crystal	symmetry	functional	result	lab value
monoclinic C₁₄H₈S₂	P2₁/c	r2SCAN+rVV10 shifted to the HSE06 gap	static refractive index n(0) 2.03; optical permittivity ε_opt 4.14; RI at 589 nm 2.16; optical anisotropy Δn in the long-wavelength limit 0.626; Δn at 589 nm 0.774; reciprocal dispersive power 10	-
monoclinic Zn₃SbI₃	Pm	r2SCAN+rVV10 shifted to the HSE06 gap	static refractive index n(0) 2.41; optical permittivity ε_opt 5.82; RI at 589 nm 2.63; optical anisotropy Δn in the long-wavelength limit 0.015; Δn at 589 nm 0.065; direct absorption onset at α = 1 μm⁻¹ 2.53 eV	-
orthorhombic RbK₂Tl₂Cl₅	Immm	r2SCAN+rVV10 shifted to the HSE06 gap	static refractive index n(0) 1.78; optical permittivity ε_opt 3.17; RI at 589 nm 1.83; optical anisotropy Δn in the long-wavelength limit 0.025; Δn at 589 nm 0.033; reciprocal dispersive power 23	-
NaAlW2O8	C2/c	r2SCAN shifted to the HSE06 gap	static refractive index n(0) 1.84; optical permittivity ε_opt 3.37; RI at 589 nm 1.87; optical anisotropy Δn in the long-wavelength limit 0.041; Δn at 589 nm 0.043; reciprocal dispersive power 39	NaAlW2O8 (orthorhombic): refractive index = 1.658 (at 589 nm, least principal value)
monoclinic NbMoS₄	Pm	r2SCAN+rVV10 shifted to the HSE06 gap	static refractive index n(0) 5.16; optical permittivity ε_opt 26.6; RI at 589 nm 3.13; optical anisotropy Δn in the long-wavelength limit 1.930; Δn at 589 nm 0.924; direct absorption onset at α = 1 μm⁻¹ 0.74 eV	-
monoclinic CrP₂O₆	C2/c	r2SCAN+U shifted to the HSE06 gap	static refractive index n(0) 1.64; optical permittivity ε_opt 2.69; RI at 589 nm 1.66; optical anisotropy Δn in the long-wavelength limit 0.051; Δn at 589 nm 0.057; reciprocal dispersive power 53	-
orthorhombic Ag₂BiAlSe₄	Pmn2₁	r2SCAN+rVV10 shifted to the HSE06 gap	static refractive index n(0) 2.83; optical permittivity ε_opt 8.01; RI at 589 nm 3.49; optical anisotropy Δn in the long-wavelength limit 0.450; Δn at 589 nm 0.937; direct absorption onset at α = 1 μm⁻¹ 1.99 eV	-
orthorhombic BaAg₃F₆	Cmmm	r2SCAN shifted to the HSE06 gap	static refractive index n(0) 1.96; optical permittivity ε_opt 3.83; RI at 589 nm 1.01; optical anisotropy Δn in the long-wavelength limit 0.226; Δn at 589 nm 0.459; direct absorption onset at α = 1 μm⁻¹ 1.42 eV	-
rhombohedral ZnTe₆O₁₃	R3̄	r2SCAN shifted to the HSE06 gap	static refractive index n(0) 2.19; optical permittivity ε_opt 4.80; RI at 589 nm 2.27; optical anisotropy Δn in the long-wavelength limit 0.077; Δn at 589 nm 0.097; reciprocal dispersive power 21	-
Rb5(HF2)F4·2H2O	Pccn	r2SCAN shifted to the HSE06 gap	static refractive index n(0) 1.43; optical permittivity ε_opt 2.05; RI at 589 nm 1.44; optical anisotropy Δn in the long-wavelength limit 0.014; Δn at 589 nm 0.014; reciprocal dispersive power 97	-
trigonal Mg₂SCl₂	P3̄m1	r2SCAN+rVV10 shifted to the HSE06 gap	static refractive index n(0) 1.90; optical permittivity ε_opt 3.61; RI at 589 nm 1.94; optical anisotropy Δn in the long-wavelength limit 0.033; Δn at 589 nm 0.038; reciprocal dispersive power 35	-
triclinic C₅H₁₂MgN₂O₉	P1̄	r2SCAN+rVV10 shifted to the HSE06 gap	static refractive index n(0) 1.65; optical permittivity ε_opt 2.72; RI at 589 nm 1.69; optical anisotropy Δn in the long-wavelength limit 0.345; Δn at 589 nm 0.400; reciprocal dispersive power 22	-
triclinic KBiMn₂Cl₈	P1̄	r2SCAN+U+rVV10 shifted to the HSE06 gap	static refractive index n(0) 1.89; optical permittivity ε_opt 3.57; RI at 589 nm 1.95; optical anisotropy Δn in the long-wavelength limit 0.047; Δn at 589 nm 0.056; reciprocal dispersive power 21	-
beta-lithium ammonium sulfate	Pna2₁	r2SCAN shifted to the HSE06 gap	static refractive index n(0) 1.51; optical permittivity ε_opt 2.29; RI at 589 nm 1.52; optical anisotropy Δn in the long-wavelength limit 0.016; Δn at 589 nm 0.017; reciprocal dispersive power 85	refractive index = 1.437 (at 589 nm, only one index listed), size of the birefringence = 0.002 (single crystal, at 589 nm)
monoclinic K₂TiBr₄Cl₂	C2/m	r2SCAN+rVV10 shifted to the HSE06 gap	static refractive index n(0) 2.01; optical permittivity ε_opt 4.03; RI at 589 nm 2.16; optical anisotropy Δn in the long-wavelength limit 0.069; Δn at 589 nm 0.120; direct absorption onset at α = 1 μm⁻¹ 2.89 eV	-
rhombohedral Na₂ZrI₆	R3̄	r2SCAN shifted to the HSE06 gap + SOC	static refractive index n(0) 2.17; optical permittivity ε_opt 4.71; RI at 589 nm 2.41; optical anisotropy Δn in the long-wavelength limit 0.026; Δn at 589 nm 0.064; direct absorption onset at α = 1 μm⁻¹ 2.46 eV	-
monoclinic MgV₂O₆ (magnesium metavanadate)	C2/c	r2SCAN shifted to the HSE06 gap	static refractive index n(0) 2.00; optical permittivity ε_opt 3.99; RI at 589 nm 2.06; optical anisotropy Δn in the long-wavelength limit 0.097; Δn at 589 nm 0.098; reciprocal dispersive power 21	-
orthorhombic Ag₂Si₂O₅	Pbcn	r2SCAN shifted to the HSE06 gap	static refractive index n(0) 1.75; optical permittivity ε_opt 3.05; RI at 589 nm 1.78; optical anisotropy Δn in the long-wavelength limit 0.053; Δn at 589 nm 0.064; reciprocal dispersive power 30	-
monoclinic Rb₂UO₂F₄	C2/m	r2SCAN shifted to the HSE06 gap	static refractive index n(0) 1.58; optical permittivity ε_opt 2.48; RI at 589 nm 1.59; optical anisotropy Δn in the long-wavelength limit 0.159; Δn at 589 nm 0.165; reciprocal dispersive power 63	-
trigonal K₃ScNp₂O₉	P3̄m1	r2SCAN shifted to the HSE06 gap	static refractive index n(0) 2.11; optical permittivity ε_opt 4.43; RI at 589 nm 2.18; optical anisotropy Δn in the long-wavelength limit 0.014; Δn at 589 nm 0.019; reciprocal dispersive power 18	-
triclinic C₈H₁₂CdCl₂N₆O₆	P1̄	r2SCAN+rVV10 shifted to the HSE06 gap	static refractive index n(0) 1.73; optical permittivity ε_opt 2.98; RI at 589 nm 1.76; optical anisotropy Δn in the long-wavelength limit 0.299; Δn at 589 nm 0.337; reciprocal dispersive power 26	-
triclinic ordered RbAsSe₁.₅S₀.₅	P1	r2SCAN+rVV10 shifted to the HSE06 gap	static refractive index n(0) 2.45; optical permittivity ε_opt 5.99; RI at 589 nm 2.80; optical anisotropy Δn in the long-wavelength limit 0.818; Δn at 589 nm 1.327; direct absorption onset at α = 1 μm⁻¹ 2.52 eV	-
monoclinic KMnH₂BP₂O₉	P2₁/c	r2SCAN+U shifted to the HSE06 gap	static refractive index n(0) 1.57; optical permittivity ε_opt 2.46; RI at 589 nm 1.58; optical anisotropy Δn in the long-wavelength limit 0.031; Δn at 589 nm 0.032; reciprocal dispersive power 79	-
monoclinic Li₂PaTe₃	C2/m	r2SCAN+rVV10 shifted to the HSE06 gap	static refractive index n(0) 2.63; optical permittivity ε_opt 6.90; RI at 589 nm 2.83; optical anisotropy Δn in the long-wavelength limit 0.081; Δn at 589 nm 0.087; direct absorption onset at α = 1 μm⁻¹ 1.99 eV	-